{"compound": "cubic barium titanium selenide", "space_group": "Pm3̄m", "method": "HISS", "bulk modulus B_0 [GPa]": 72}
{"compound": "rhombohedral SnBiSe₃ (tin bismuth selenide)", "space_group": "R3̄", "method": "PET-OMAD-S+D3(BJ) (machine-learned potential)", "bulk modulus B_0 [GPa]": 37}
{"compound": "rhombohedral Ag₆Cu intermetallic", "space_group": "R3̄", "method": "r2SCAN", "bulk modulus B_0 [GPa]": 109}
{"compound": "NbVB6", "space_group": "Cm", "method": "PBEsol", "bulk modulus B_0 [GPa]": 272}
{"compound": "tetragonal ScHfAs (scandium hafnium arsenide)", "space_group": "P4/nmm", "method": "r2SCAN", "bulk modulus B_0 [GPa]": 109}
{"compound": "orthorhombic La₄RhLi₃ intermetallic", "space_group": "Pmm2", "system": "lattice parameters set to La₄RhCu₃ values", "method": "PBEsol", "bulk modulus B_0 [GPa]": 38}
{"compound": "trigonal PtBaTeS₆", "space_group": "P312", "method": "MACE-MPA-0 (machine-learned potential)", "bulk modulus B_0 [GPa]": 38}
{"compound": "trigonal ordered Ba₀.₅Sr₀.₅SeO₄", "space_group": "P3̄m1", "system": "lattice parameters set to BaSrS₂O₈ values", "method": "SevenNet-0 (machine-learned potential)", "bulk modulus B_0 [GPa]": 70}
{"compound": "orthorhombic ordered Zr₀.₅Hf₀.₅Si₀.₅Ge₀.₅", "space_group": "Pmmm", "method": "MACE-MPA-0 (machine-learned potential)", "bulk modulus B_0 [GPa]": 137}
{"compound": "trigonal ErAlSi₂ (erbium aluminum silicide)", "space_group": "P3̄m1", "method": "PET-OMat-S (machine-learned potential)", "bulk modulus B_0 [GPa]": 81}
{"compound": "tetragonal ZnMg₃N₂O", "space_group": "P4/mmm", "method": "HSE06", "bulk modulus B_0 [GPa]": 130}
{"compound": "orthorhombic Ta₃W₃Mo₂ intermetallic", "space_group": "Immm", "method": "PBEsol", "bulk modulus B_0 [GPa]": 268}
{"compound": "orthorhombic ordered Ta₁.₅Nb₁.₅Pt", "space_group": "Pmm2", "method": "PBEsol", "bulk modulus B_0 [GPa]": 233}
{"compound": "hexagonal ZrNiGa intermetallic", "space_group": "P6₃/mmc", "method": "HSE06", "bulk modulus B_0 [GPa]": 143}
{"compound": "tetragonal HfV₅Cr₂ intermetallic", "space_group": "I4/mmm", "method": "r2SCAN", "bulk modulus B_0 [GPa]": 186}
{"compound": "trigonal LaAlWO₆ (lanthanum aluminum tungsten oxide)", "space_group": "P312", "method": "PET-OMat-S (machine-learned potential)", "bulk modulus B_0 [GPa]": 139}
{"compound": "monoclinic CoRuAg₁₆ intermetallic", "space_group": "C2/m", "method": "MACE-MPA-0 (machine-learned potential)", "bulk modulus B_0 [GPa]": 92}
{"compound": "tetragonal LaCoAs (lanthanum cobalt arsenide)", "space_group": "I4₁md", "method": "r2SCAN", "bulk modulus B_0 [GPa]": 107}
{"compound": "tetragonal Ti₄N₂O₅", "space_group": "I4cm", "method": "MACE-MPA-0 (machine-learned potential)", "bulk modulus B_0 [GPa]": 195}
{"compound": "cubic LiLuRhSb (lithium lutetium rhodium antimonide)", "space_group": "F4̄3m", "method": "r2SCAN", "bulk modulus B_0 [GPa]": 110}
{"compound": "orthorhombic Rh₄AgCu intermetallic", "space_group": "Amm2", "system": "lattice parameters set to Co₄AgCu values", "method": "r2SCAN", "bulk modulus B_0 [GPa]": 437}
{"compound": "monoclinic ScBi₂S₄Cl", "space_group": "C2/m", "method": "PET-OMAD-S (machine-learned potential)", "bulk modulus B_0 [GPa]": 49}
{"compound": "tetragonal NbCu₃ intermetallic", "space_group": "I4/mmm", "method": "MACE-MPA-0 (machine-learned potential)", "bulk modulus B_0 [GPa]": 175}
{"compound": "trigonal Fe₃CoPdMn intermetallic", "space_group": "P3m1", "method": "PET-OMat-S (machine-learned potential)", "bulk modulus B_0 [GPa]": 128}